clean Si(001)-(2×1) apart from the reaction site, reaction SiH3* → SiH2* + H* (decomposition of an adsorbed fragment; the group's H moves to a surface Si atom that is three or more bonds from its site, and its Si atom bonds to a surface Si atom that is two bonds from its site) at the two atoms of one dimer (Si-SiH3 and Si-H), 2.36 nm² cell by transition-state theory on r2SCAN+rVV10 (remark: this method missed its lab check on barriers; a bare dimer is flat rather than buckled in some state; a spin crossing wasn't calculated) -> log10 of the rate constant of crossing the barrier in s⁻¹ (400 °C) 6.1, log10 of the rate constant of crossing the barrier in s⁻¹ (600 °C) 7.5, log10 of the rate constant of crossing the barrier in s⁻¹ (800 °C) 8.5, log10 of the rate constant of crossing the barrier in s⁻¹ (1000 °C) 9.1